Within a model fitted to full electron-phonon transport (PBEsol, on bands fitted to HSE06's), Cu2CdSiSe2S2 (C2) is found to have a peak power factor with electrons of 7.4 μW/(cm K²). Within a model fitted to full electron-phonon transport (PBEsol, on bands fitted to HSE06's), Rb6AlSb3 (P21/m) is found to have a peak power factor with electrons of 5 μW/(cm K²). Within a model fitted to full electron-phonon transport (PBEsol, on bands fitted to HSE06's), Zn2Al2S5 (P21) is found to have a peak power factor with electrons of 4.1 μW/(cm K²). Within a model fitted to full electron-phonon transport (PBEsol, on bands fitted to HSE06's, with spin-orbit coupling), aluminum antimonide (AlSb) is found to have a peak power factor with electrons of 46 μW/(cm K²). CuCdAlS3 (C2221) (carriers: electrons) was studied in a model fitted to full electron-phonon transport (PBEsol, on bands fitted to HSE06's), where its peak power factor with electrons equals 5.2 μW/(cm K²).